{"compound": "monoclinic LiBiTiO4", "space_group": "P2/c, no. 13", "method": "r²SCAN+rVV10", "remark": "or more", "maximum directional electron effective mass [m₀]": 50, "mh* along the heaviest direction [m₀]": 50}
{"compound": "monoclinic CuNbO3", "space_group": "C2/m, no. 12", "method": "r²SCAN+rVV10", "remark": "or more", "maximum directional electron effective mass [m₀]": 50}